With a mean-field microkinetic model on rev-vdW-DF2 (worse than guessing on published processes), we obtain for thermal ALD of Rh on Rh(111) from Rh(hfac)(CO)2, then H2O (doses: 10 Pa for 2 s then 100 Pa for 10 s, with 5 s purges, hfac: hexafluoroacetylacetonate) (remark: this model missed its lab check; the model has no sink for the precursor's carbon, so any that stays limits growth; self-limited growth) a net Rh deposition per ALD cycle at 300 °C of 3.5 atoms/nm² and a net Rh deposition per ALD cycle at 400 °C of 3.0 atoms/nm².